r²SCAN+rVV10 run on a single Ru adatom on Cu(110) under 3% of biaxial tension finished: distance to the nearest Cu atom (at the easiest hop's saddle) = 2.39 Å, height above the clean surface's outermost atom (at the easiest hop's saddle) = 1.11 Å, Bader charge (at the easiest hop's saddle) = -0.03 e, magnitude of its Hirshfeld spin moment (at the easiest hop's saddle) = 2.29 μB